Simulation summary

Calculations on Sc4ZrN4 [R-3m, rhombohedral] (spin-orbit: if heavy) with isotropic Eliashberg theory in r2SCAN yield a superconducting temperature by isotropic Eliashberg theory in r2SCAN, with any correction for spin-orbit coupling of 1.2 K.